Calculated properties

formula & space group & theory & first-neighbor distance r(V–C) [Å] \\
\hline
orthorhombic V$_3$C (vanadium carbide) & Pnma, #62 & r²SCAN & 2.09 \\